{"formula": "HfTiPt2Se8", "case": "Nb substituting for Pt (site 1 of 2) in a sheet, 1 in 4", "xc": "r²SCAN", "electron affinity χ [eV]": 4.9}
{"formula": "PtPd₃Cu₃", "sg": "R-3", "case": "neutral vacancy on the palladium sublattice (VPd), 28-site supercell", "xc": "GGA-PBEsol", "density of states within about 0.4 eV of the Fermi energy [states/eV per atom]": 0.925}
{"formula": "RbCl₂F(010) slab", "sg": "Cm", "case": "film thickness 6.9 Å", "xc": "r²SCAN", "electron affinity χ [eV]": 3.5}
{"formula": "K₂SrZn₂S₄", "sg": "C2/m", "xc": "HSE06", "lattice constant a [Å]": 15.83, "b-axis length [Å]": 4.043, "lattice parameter c [Å]": 8.027, "density [g/cc]": 3.011, "average nearest-neighbor distance [Å]": 2.614, "conventional-cell β [deg]": 114.2}
{"formula": "PtCuTe₄", "sg": "P2/m", "case": "substitutional silver impurity at the copper site (AgCu), 1 of 8 replaced", "xc": "r²SCAN", "density of states within about 0.4 eV of the Fermi energy [states/eV per atom]": 0.465}
{"formula": "MgAgZn₂", "sg": "I4/mmm", "xc": "GGA-PBEsol", "density of states within about 0.4 eV of the Fermi energy [states/eV per atom]": 0.262}
{"formula": "Pb₄SnSSe₄(100) slab", "sg": "I4/m", "case": "film thickness 14.3 Å", "xc": "HSE06", "calculated smallest direct gap [eV]": 0.831}
{"formula": "Sc₄ZrRu₅(110) slab", "sg": "P4/mmm", "case": "film thickness 4.5 Å", "xc": "HSE06", "WF [eV]": 3.8}